DFT results

| Compound | Symmetry | Case | Functional | Volume [Å3/atom] |
|---|---|---|---|---|
| RuAl2 | I4/mmm | (001) in-plane biaxial strain of +0.5% | DFT-PBEsol | 13.8 |